compound, space group, system, method, remark, result
NbSi2, "P6222, hexagonal", "suspended (0001)-oriented film, 2.2 nm in thickness,, at 300 K, for charge transport in the [10-10] direction in a slab of 10 atomic planes", RPBE on rescaled r2SCAN geometries, not checked against measurements, ballistic conductance per width G/W at -0.2 eV relative to the Fermi level 10.3 G₀/nm; ballistic conductance per width G/W at -0.1 eV relative to the Fermi level 10.7 G₀/nm; ballistic conductance per width G/W at +0.1 eV relative to the Fermi level 10.2 G₀/nm; ballistic conductance per width G/W at +0.2 eV relative to the Fermi level 9.26 G₀/nm
short-circuited Pt(111)/Hf0.5Zr0.5O2(111)/Pt(111) capacitor with the film in the ferroelectric Pca2_1 phase, -, "6 cation planes thick, ordered alloy, fcc Pt strained to fit the film, abrupt single-domain model, polarization counted from cubic fluorite, with Ta in place of all the outermost cations and 1/2 O added for each outermost cation at its top interface, polarized toward the top interface", LDA on r2SCAN+rVV10 geometries, the same calculation in HSE06 missed its lab check; an electrode reconstructed, φ_Bn at the interface where P points from the electrode into the film 1.93 eV; n-type Schottky barrier with polarisation pointing towards the interface 1.73 eV; Φ_p (P pointing away from the interface) 2.03 eV; hole Schottky barrier height with polarization pointing toward the interface 2.24 eV
gaseous NI2, -, name: nitrogen diiodide, G0W0@ωB97X-D3(BJ)//ωB97X-D3(BJ), not checked against measurements, "BE of occupied level 7 (levels counted from the highest, degeneracies grouped) 12.7 eV; BE of occupied level 8 (levels counted from the highest, degeneracies grouped) 13.1 eV; BE of occupied level 9 (levels counted from the highest, degeneracies grouped) 13.4 eV; BE of occupied level 10 (levels counted from the highest, degeneracies grouped) 13.7 eV; BE of occupied level 11 (levels counted from the highest, degeneracies grouped) 14.1 eV; BE of occupied level 12 (levels counted from the highest, degeneracies grouped) 19.3 eV"
amorphous In-Zn-O with In:Zn = 1:5, -, "Zn atom (bonded to 4 O at 1.93 to 2.08 Å), defect-free, melt-quenched sample 6", HSE06 on r2SCAN geometries, such values missed their lab check; a learned potential made the glass, ⁶⁷Zn quadrupole coupling constant (C_Q) 31.3 MHz
"ZnO(0001) (wurtzite, hydroxylated, 5.6 bridging OH/nm²)", -, "surface O atom (bonded to H and Zn, and to In of the adsorbate; 0.6 Å above the adsorbate-free surface's top heavy atom) beside the adsorbed product of the step O-In(NMe2)2* + H2O → O-In(NMe2)(OH)* + HNMe2 (earlier: In(NMe2)3 monomer binds at O-H and loses NMe2 as HNMe2), at a coverage of 0.92/nm²", PBEsol ΔSCF on r2SCAN+rVV10 geometries, "its lab check passed, but had no case like this; the slab has an unscreened polarization field; the slab's own field lowers the top's lines by roughly 0.2 eV against the substrate's; the product may have lower forms", binding energy E_b of the oxygen 1s level with respect to the vacuum level of the surface without adsorbates (calibrated to one measured line) 534.91 eV; O 1s core-level shift with respect to the substrate line 1.39 eV
perovskite-structured NaTaO3, -, "(110) film at +2% biaxial strain, space group Pna21, pseudocubic axes a ≤ b, single domain at 0 K and fixed strain", r2SCAN+rVV10 with PBEsol's Born charges and ε∞, "this method missed its lab check; functionals disagree on how polar it is; the cell is polar, so this may be a frozen ferroelectric's response; its force constants are noisier than usual; the soft mode is very sensitive to the pseudopotentials", smallest principal component of the static permittivity tensor 96.2; middle principal value of the diagonalised static permittivity tensor 128; largest eigenvalue of the static dielectric tensor 242
rutile SnO2, P42/mnm, "In on Sn's site next to In on Sn's site, charge 0, spin 1, about Cs symmetry, nucleus: Sn with 6 O at 2.05 to 2.08 Å, 7.4 Å from the atom with the most spin, mean of 2 alike", r2SCAN on HSE06 geometries, -, net spin within the atom's Voronoi cell 0.000 electrons
Si–H bond cleavage in the silicon cluster model Si(SiH3)2F-H by NH2O⁻ in aqueous solution, -, "3 extra explicit H2O, [etchant] = 1 M, associative alternative to the lowest pathway found", ωB97M-V/SMD//B3LYP-D4, "this method missed its lab check; rough, as a constrained structure stands in for a saddle", activation free energy at 25 °C (largest rise from the reactants or any earlier minimum) 82.7 kJ mol⁻¹